Calculated properties

Task: estimate the r2SCAN+rVV10 result for Cd3Be11Te14 (P-4m2).
Answer: formation enthalpy -0.44 eV per atom

Task: estimate the r2SCAN+rVV10 result for AlH2SI3 (P21).
Answer: formation enthalpy -0.53 eV per atom

Q: What does HSE06 give for Zn2Ge2AsP3 (C2)?
A: The formation enthalpy is -0.26 eV per atom.

Q: What does r2SCAN+rVV10 give for CsPbSb (R-3m)?
A: The formation enthalpy is -0.43 eV per atom.

Task: estimate the r2SCAN result for NaMg5CdInO8 (P-1).
Answer: formation enthalpy -2.42 eV per atom

Task: estimate the r2SCAN result for CaMoO3 (Pnma).
Answer: formation enthalpy -2.61 eV per atom
In experiments on it, the formation enthalpy is -299.4 kcal/mol (298 K).

Task: estimate the r2SCAN+U result for Cs3CuO3 (P21/c).
Answer: formation enthalpy -1.15 eV per atom

Task: estimate the r2SCAN+rVV10 result for W4Te2Se3S3 (R3m).
Answer: formation enthalpy -0.57 eV per atom

Task: estimate the r2SCAN result for keatite (SiO2) (P43212).
Answer: formation enthalpy -3.01 eV per atom
When SiO2 (alpha, P3121) is measured, the formation enthalpy is -910.94 kJ/mol (298 K).

Q: What does r2SCAN give for Hf3TiAl3 (P6mm)?
A: The formation enthalpy is -0.46 eV per atom.

Task: estimate the r2SCAN result for Ba2BiHfO6 (Fm-3m).
Answer: formation enthalpy -2.75 eV per atom

Q: What does r2SCAN give for SrCu2P2 (I4/mmm)?
A: The formation enthalpy is -0.64 eV per atom.

Q: What does r2SCAN give for MgHf3N4 (P63/mmc)?
A: The formation enthalpy is -1.81 eV per atom.

Task: estimate the r2SCAN+rVV10 result for CSe2 (I-42d).
Answer: formation enthalpy 0.71 eV per atom

Q: What does r2SCAN give for TbGaF4 (Cm)?
A: The formation enthalpy is -3.46 eV per atom.

Q: What does r2SCAN+U give for CsTlNi2Mo3O12 (P213)?
A: The formation enthalpy is -1.80 eV per atom.

Q: What does r2SCAN give for pseudobrookite Sc2TiO5?
A: The formation enthalpy is -3.67 eV per atom.

Q: What does r2SCAN+rVV10 give for AgCuCdSiTe4 (I-4)?
A: The formation enthalpy is -0.19 eV per atom.

Task: estimate the r2SCAN result for YSc3B8 (P6/mmm).
Answer: formation enthalpy -0.83 eV per atom

Q: What does r2SCAN give for Sc4ZrAu5 (P4/m)?
A: The formation enthalpy is -0.79 eV per atom.

Task: estimate the r2SCAN result for RbHgCdF6 (F-43m).
Answer: formation enthalpy -2.04 eV per atom

Q: What does PBEsol give for Co3BeSi4 (P4/mmm)?
A: The formation enthalpy is -0.50 eV per atom.

Task: estimate the r2SCAN result for Ba3SiO (R-3c).
Answer: formation enthalpy -1.40 eV per atom

Task: estimate the r2SCAN+rVV10 result for Ag2CdGa12Te20 (R3).
Answer: formation enthalpy -0.34 eV per atom

Task: estimate the r2SCAN+rVV10 result for Y2O2(O2) (C2/m).
Answer: formation enthalpy -3.30 eV per atom

Task: estimate the r2SCAN+rVV10 result for InSn3Sb (Cc).
Answer: formation enthalpy -0.02 eV per atom

Task: estimate the r2SCAN result for Hf4SeS3 (P-6m2).
Answer: formation enthalpy -1.59 eV per atom

Task: estimate the r2SCAN result for Cu3Zn2Ga (P4/mmm).
Answer: formation enthalpy -0.08 eV per atom

Q: What does r2SCAN give for Ti2V3C5 (R-3m)?
A: The formation enthalpy is -0.71 eV per atom.

Task: estimate the r2SCAN+rVV10 result for BaGeO(TeO3)2 (Ama2).
Answer: formation enthalpy -1.76 eV per atom

Task: estimate the r2SCAN result for LiLuPt2Be8 (R3m).
Answer: formation enthalpy -0.50 eV per atom

Task: estimate the r2SCAN result for MnNiAs (P-62m).
Answer: formation enthalpy -0.40 eV per atom